Calculated properties

Within PET-OMat-S (machine-learned potential), triclinic Cu4GeZn (space group No. 2) is found to have a bulk modulus of 111 GPa. Within HSE06, orthorhombic AuBiCs2 (space group No. 63) is found to have a calculated smallest direct gap of 1.298 eV, a shear modulus (Hill average) of 4.34 GPa, a Young's modulus (Hill average) of 11.60 GPa, a Poisson's ratio (Hill average) of 0.336, a longitudinal speed of sound in a polycrystal of 1.690 km/s and a transverse speed of sound in a polycrystal of 0.840 km/s.